DFT results

HSE06 run on C vacancy with 3 N in place of 3 Si beside it near the interface of SiO2 on the polar faces of 4H-SiC, 3.8 Å inside 4H-SiC from interface 1, SiO2/4H-SiC on the (0001) Si face (remark: one site in one model; a broken-symmetry spin state; this method missed its lab check) finished: Fermi contact term of the C-13 hyperfine interaction on the highest-spin-density atom, charge state +2 = 268.8 MHz